Task: estimate the r²SCAN result for MnCoPd3Fe3 in P-4m2.
Answer: density of states within about 0.2 eV of the Fermi energy 0.507 states/eV per atom, spin polarization near the Fermi level -49.59 % and largest on-site spin moment 3.930 μ_B

Task: estimate the LDA result for KNaNiF4 in Fmm2 (under 2.5 GPa).
Answer: magnetic moment 0.00 μB per atom

Q: What does PBE+D3(BJ) give for ordered SnS1.25Se0.75 in Cm (under 4 GPa)?
A: The atomic volume is 21.7 A^3/atom.

Task: estimate the PET-MAD-S 1.6 (machine-learned potential) result for CrSi2 in P6422 (+2.4% uniaxial strain along [0001], other dimensions held).
Answer: elastic strain energy 7.405 meV per atom and uniaxial stress (+ tensile, − compressive) 8.256 GPa